Q: What does PBE+D3(BJ) give for a 2D sheet of Pt₃Se₄Te₂ in P3m1 (2 layers)?
A: The calculated bandgap energy is 0.00 eV.